First-principles data

compound; case; theory; remark; result
amorphous SiO2 with 4.1 OH/nm²; "reaction [C2H2N3]* + Hf(NMe2)4 → NMe2* + [C2H2N3]Hf(NMe2)3 (Hf(NMe2)4 = tetrakis(dimethylamido)hafnium) at a full inhibitor layer of 1,2,4-triazole (bound by triazole + OH* → C2H2N3* + H2O; 3.4 per nm²), 1.45 nm² cell"; ωB97M-V//r2SCAN+rVV10; "not checked against measurements; from a constrained structure, not a true saddle; one patch of a glass that a learned potential made; the slab has a lower form"; "E_TS relative to the separated reactants -0.46 eV; surface reaction barrier starting from the adsorbed state 0.74 eV"
clean TiN(100) surface; "reaction [C4H7O]* + Ru(chd)(CO)3 → [C4H7O]Ru(chd)(CO)2* + CO (Ru(chd)(CO)3 = tricarbonyl(1,3-cyclohexadiene)ruthenium) at a full inhibitor layer of butanal (bound by butanal → C4H7O* + ½ H2; 5.6 per nm²), 1.78 nm² cell"; r2SCAN+rVV10; "not checked against measurements; from a constrained structure, not a true saddle"; E_TS relative to the separated reactants 4.26 eV
amorphous WO3 with an OH density of 4.1 nm⁻², as a model of native W oxide; "reaction C4H9S* + H2 → BuSH + H* at a full inhibitor layer of butanethiol (bound by BuSH + OH* → C4H9S* + H2O; 4.1 per nm²), 1.46 nm² cell"; HSE06-D3(BJ)//r2SCAN+rVV10; "r2SCAN+rVV10 missed its lab check on layers' densities and losses; one patch of a glass that a learned potential made"; "E_TS relative to the separated reactants 1.28 eV; highest barrier measured from an on-path minimum 1.34 eV; energy of the adsorbed products relative to the separated reactants 0.48 eV; reaction energy to the fully separated products, referenced to the separated reactants 1.20 eV; energy cost of desorbing the volatile by-product 0.72 eV"
bare tungsten(110); "reaction [CH2O]* + Mo(cht)(CO)3 → [CH2O]Mo(cht)(CO)2* + CO (Mo(cht)(CO)3 = tricarbonyl(cycloheptatriene)molybdenum) at a full inhibitor layer of trimethoxy(propyl)silane (bound by Si(nPr)(OMe)3 → SiC5H13O2* + CH2O* + ½ H2; 2.0 per nm²), 1.48 nm² cell"; optB88-vdW//r2SCAN+rVV10; "not checked against measurements; from a constrained structure, not a true saddle; the constraint may raise the top"; "E_TS relative to the separated reactants 1.29 eV; surface reaction barrier starting from the adsorbed state 2.37 eV"
amorphous HfO2 with 6.7 OH/nm²; reaction WCl5 → WCl4* + Cl*, 1.19 nm² cell; r2SCAN+rVV10; "this method missed its lab check on barriers; a higher saddle may lie on the way; one patch of a glass that a learned potential made; other bonds change too"; E_TS relative to the separated reactants -2.67 eV
bare molybdenum(110); "reaction MoCl5 → MoCl4* + Cl* at a full inhibitor layer of benzenethiol (bound by PhSH → C6H5* + S* + ½ H2; 2.0 per nm²), less one molecule per cell,, 1.54 nm² cell"; optB88-vdW//r2SCAN+rVV10; "not checked against measurements; from a constrained structure, not a true saddle"; E_TS relative to the separated reactants -6.20 eV
amorphous SiBCN network in which 8% of the atoms are hydrogen (simulation cell Si28B24N54C8H10); reaction B-N + H2 → B-H + H-N of one molecule with one B-N bond, at one 1.46 Å bond picked as typical, with the attacked B bonded to 2 N and 1 C, and the leaving N to 2 B and 1 Si at angles of 113° and 137° to the bond; PBE0-D3(BJ) on r2SCAN+rVV10 geometries; "barely checked against measurements; the glass is a bond-switching model; other bonds change too; this glass's gap and easiest reactions may be those of defects; probably about 0.2 eV too low, to judge by coupled cluster on molecules"; "saddle-point energy (isolated molecule + pristine glass taken as zero) 1.66 eV; E_a (from the molecule's lowest state next to the bond) 1.84 eV"
amorphous Si3N4 film surface with NH2 and NH site densities of 4.3 and 4.3 nm⁻², respectively; "reaction N-H* + Hf(NMe2)4 → N-Hf(NMe2)3* + HNMe2 (Hf(NMe2)4 = tetrakis(dimethylamido)hafnium) at a full inhibitor layer of acetylacetone (enol) (bound by Hacac + NH2* → C5H7O2* + NH3; 3.4 per nm²), less one molecule per cell,, 1.16 nm² cell"; rev-vdW-DF2//r2SCAN+rVV10; "not checked against measurements; its edge-sharing tetrahedra may be unusually reactive; one patch of a glass that a learned potential made; the slab has a lower form"; "E_TS relative to the separated reactants 1.43 eV; surface reaction barrier starting from the adsorbed state 2.33 eV; ΔE‡ shift of the TS level by the inhibitor (inhibited − uninhibited, best site on each) 2.07 eV; energy of the adsorbed products relative to the separated reactants 1.04 eV; reaction energy to the fully separated products, referenced to the separated reactants 0.92 eV"